With RPBE, we obtain for a supported Zn_4 cluster on bare ZrN(100) (non-reacted adsorption configuration) (remark: the same calculation in r2SCAN+rVV10 missed its lab check; the program warned about an electronic state) an E_upright/heaped − E_flat of -0.07 eV.